Simulation summary

According to PBEsol, Pb6SeTe5(10-10) surface [P-3m1] (11.7 Å film) has a surface energy of 0.43 J/m2. As measured, Al2O3 (phase not stated) has a mean surface energy of 0.905 J/m² (face). At the PBE level, theta-aluminum(III) oxide(001) surface (16.5 Å film) shows a surface energy of 1.45 J/m2. At the PET-OMat-S (machine-learned potential) level, Si2CGe(11-20) surface [P3m1] (7.1 Å film) shows a surface energy of 0.85 J/m2. According to PBEsol, Sc5AlN6(100) surface [C2/m] (13.4 Å film) (remark: doubtful: it includes the strain energy of another functional's geometry) has a surface energy of 1.25 J/m2. At the PBE level, NiIn4(110) surface [Ccce] (11.1 Å film) shows a surface energy of 0.57 J/m2. At the PBEsol level, the (110) surface of molybdenum mononitride (MoN) [I4/mmm] (4.0 Å film) shows a surface energy of 1.70 J/m2. At the LDA level, the (001) surface of C49 TiSi2 [Cmcm] (8.9 Å film) (remark: doubtful: it includes the strain energy of another functional's geometry) shows a surface energy of 1.97 J/m2. According to PBEsol, Te2Se(100) surface [C2] (7.2 Å film) has a surface energy of 0.21 J/m2. According to MACE-MPA-0 (machine-learned potential), NbFeZn2(110) surface [P4/mmm] (3.9 Å film) has a surface energy of 1.47 J/m2. According to PBEsol, monoclinic cobalt monogermanide(010) surface (9.3 Å film) has a surface energy of 1.84 J/m2. Measurements on Al (Fm-3m) find a mean surface energy of 1.08 J/m² (solid at melting point). According to LDA, alpha-aluminium(111) surface (14.0 Å film) (remark: doubtful: it includes the strain energy of another functional's geometry) has a surface energy of 0.99 J/m2. According to PBEsol, the (11-20) surface of ScInN2 [R-3m] (8.1 Å film) has a surface energy of 2.24 J/m2. According to BLYP, silver(I) perrhenate scheelite(001) surface (11.6 Å film) (remark: doubtful: it includes the strain energy of another functional's geometry) has a surface energy of 0.07 J/m2. According to PBEsol, Al2PSb(11-20) surface [P3m1] (10.2 Å film) has a surface energy of 0.55 J/m2. According to PET-OMAD-S (machine-learned potential), the (001) surface of LiAlO2 [P41212] (9.4 Å film) has a surface energy of 1.69 J/m2. According to PET-OMAD-S (machine-learned potential), the (11-20) surface of molybdenum monophosphide (MoP) [P-6m2] (9.6 Å film) has a surface energy of 2.55 J/m2. Measurements on ZnTe (F-43m) find a surface energy of 0.56 J/m² ((110) face, fracture energy, fracture experiments). According to PBE, the (10-10) surface of wurtzite ZnTe [P63mc] (3.8 Å film) has a surface energy of 0.18 J/m2. According to PET-OMat-S (machine-learned potential), the (001) surface of rock-salt AgCl [Fm-3m] (14.0 Å film) has a surface energy of 0.12 J/m2. According to LDA, Ta2CN(11-20) surface [P3m1] (9.7 Å film) (remark: doubtful: it includes the strain energy of another functional's geometry) has a surface energy of 2.03 J/m2. According to MACE-MPA-0 (machine-learned potential), the (001) surface of PdNi5Al6 [C2/m] (12.3 Å film) has a surface energy of 1.53 J/m2. At the PET-OMAD-S (machine-learned potential) level, NbCrGe(10-10) surface [P-62m] (5.8 Å film) shows a surface energy of 2.62 J/m2. Experimentally, Au (Fm-3m) has a mean surface energy of 1.41 J/m² (near melting point). According to PBE, fcc gold(111) surface (14.4 Å film) has a surface energy of 0.72 J/m2. According to PET-OMAD-S (machine-learned potential), Nb2WCN2(11-20) surface [P3m1] (5.9 Å film) has a surface energy of 3.04 J/m2. At the MACE-MPA-0 (machine-learned potential) level, wurtzite aluminium nitride(11-20) surface (6.2 Å film) shows a surface energy of 2.11 J/m2.